DFT results

orthorhombic BiFeO6Sr2 (space group No. 36) by r2SCAN+U -> magnetic moment per atom 0.30 Bohr magnetons per atom
Mo2Se5 (space group C2/m) by r2SCAN+rVV10 -> mass per unit volume 6.26 g/cm³, decomposition energy (negative if stable) 81 meV per atom, cohesive energy Ec 4.21 eV atom⁻¹, density of states at the Fermi level 0.11 per eV per atom
monoclinic Cu3Mg3MnO8 (space group No. 12) by HSE06 -> theoretical band-gap energy 3.01 eV
Sb2SiS6 (space group C2/c) by r2SCAN+rVV10 -> volume per atom 25.1 Å³/atom
rhombohedral Cu4SnTe4 (space group No. 160) by r2SCAN+rVV10 -> magnetic moment per atom 0.00 Bohr magnetons per atom
α-B3LaO6 by HSE06 -> theoretical band-gap energy 7.41 eV
tetragonal B3Cr5 (space group No. 140), (111) face, NM calculation by r2SCAN -> E_surf 3.84 J/m2
orthorhombic Cu2O6RhTi (space group No. 66) by PET-OMat, harmonic, on a structure that the potential relaxed and DFT didn't -> lowest zone-center optical phonon frequency (MLIP, imaginary shown as negative) -67 cm-1, ω_max(Γ) (MLIP, no LO-TO splitting) 720 cm-1, lowest cell-doubling zone-boundary phonon frequency (MLIP, imaginary modes shown as negative) -47 cm-1, imaginary soft-mode frequency from an ML potential (most negative value, 0 if none) -67 cm-1, highest phonon frequency from a machine-learned interatomic potential 755 cm-1
monoclinic CdCoLi3MnRb3Se6 (space group No. 12) by HSE06 -> theoretical band-gap energy 2.31 eV
Th2Fe2In (space group I4/mmm) by r2SCAN -> mass per unit volume 9.78 g/cm³, cohesive energy Ec 4.62 eV atom⁻¹, density of states at the Fermi level 0.825 per eV per atom
K4UO2(CO3)3 (space group C2/c) by HSE06 -> theoretical min. direct gap 4.40 eV, mass per unit volume 3.42 g/cm³, decomposition energy (negative if stable) -73 meV per atom; vs experiment: density = 3.531 g/cm³ (agricolaite, calculated from X-ray cell, X-ray density)
orthorhombic Al3LuO6 (space group No. 33) by r2SCAN -> formation energy per atom -3.43 eV atom⁻¹
orthorhombic O11Sc8 (space group No. 19), NM calculation by r2SCAN -> mass per unit volume 3.73 g/cm³, cohesive energy Ec 7.03 eV atom⁻¹
tetragonal CNbNi (space group No. 123) by PBEsol (remark: the magnetic order is undecided) -> magnetic moment per atom 0.00 Bohr magnetons per atom
tetragonal C2Ca (space group No. 136) by r2SCAN -> formation energy per atom 0.02 eV atom⁻¹; vs experiment: C2Ca (C11, I4/mmm): formation enthalpy = -59.8 kJ/mol, or -0.207 eV/atom (298 K)
monoclinic AgOPt3 (space group No. 12) by r2SCAN -> formation energy per atom -0.18 eV atom⁻¹
trigonal O9Sr3TcTi2 (space group No. 164) by r2SCAN+U -> formation energy per atom -3.15 eV atom⁻¹
hexagonal CrFeP (space group No. 189), double counting: fixed, bands: r2scan, kelvin: 600 by r2SCAN+DMFT at 600 K with a fixed double counting, paramagnetic -> DMFT bandgap Eg in the PM phase 0.0 eV, local magnetic moment at long times in dynamical mean-field theory 1.45 Bohr magnetons, DMFT local moment μ_loc (instantaneous) 2.4 Bohr magnetons
monoclinic Al2MoO6 (space group No. 5) by r2SCAN -> formation energy per atom -2.63 eV atom⁻¹
orthorhombic CoSi2Y (space group No. 63), (001) face, NM calculation by r2SCAN -> E_surf 1.57 J/m2
monoclinic Hf5Mn11Nb2Sc (space group No. 6) by r2SCAN (remark: the magnetic order is undecided) -> maximum local magnetic moment 3.20 Bohr magnetons, μ_0M_s 0.08 T, abs((N_↑ − N_↓)/(N_↑ + N_↓)) at EF 17 %
hexagonal Co6Er2Fe6P7 (space group No. 174) by r2SCAN -> modulus of rigidity (G) 113 GPa, Young's modulus 279 GPa
triclinic BeNi3Si4 (space group No. 2) by r2SCAN -> mass per unit volume 5.19 g/cm³, decomposition energy (negative if stable) 60 meV per atom, cohesive energy Ec 4.93 eV atom⁻¹, density of states at the Fermi level 0.19 per eV per atom
Ca4O3 (space group P-3m1) by r2SCAN -> volume per atom 16.9 Å³/atom